DFT results

compound, space group, experiment, theory, remark, formation energy [eV per atom]
CdO3Zn2, P63mc, -, DFT (PBE), -, -1.25
Co2Si3TaZr2, Cmc21, -, PW91, doubtful: it includes the strain energy of another functional's geometry, -0.78
niobium mononitride, P63mc, NbN (phase not stated): formation enthalpy -237.7 kJ/mol (298 K), r2SCAN meta-GGA, -, -0.93
SnO, Pmn21, "SnO (P4/nmm): formation enthalpy -68.4 kcal/mol (single crystal, 298 K)", r²SCAN+rVV10, doubtful: it includes the strain energy of another functional's geometry, -1.39
InN5Sc4, C2/m, -, DFT (PBEsol), -, -1.60
Hf3ZrC3N, Pmmm, -, MACE-MPA-0 (machine-learned potential), -, -1.23
MnCu2V2O8, P-1, -, PBE+U, -, -1.84
Ge2Ni3SiTa3, P-6, -, r2SCAN meta-GGA, doubtful: it includes the strain energy of another functional's geometry, -0.44
Ge2Te5V2, P-3m1, -, PET-OMat-S (machine-learned potential), doubtful: it includes the strain energy of another functional's geometry, -0.11
BaSrZr2O6, Cmmm, -, DFT (PBE), -, -3.27
Ba2F6Sr, P-3m1, -, DFT (PBEsol), -, -3.91
Ga4PAs2Sb, Cm, -, DFT (PBEsol), -, -0.26
CoNiSi6Ti, P3m1, -, DFT-LDA, doubtful: it includes the strain energy of another functional's geometry, -0.49
Al2GaInO6, P-3m1, -, MACE-MPA-0 (machine-learned potential), -, -2.47
AlGa3P5Sb, R3m, -, PET-MAD-S 1.6 (machine-learned potential), -, -0.33
AgPb2Sn2, Ccc2, -, PET-OMAD-S (machine-learned potential), -, 0.03